DFT results

r²SCAN+rVV10 run on PO (space group P-1, No. 2) finished: volume = 15.2 Å3/atom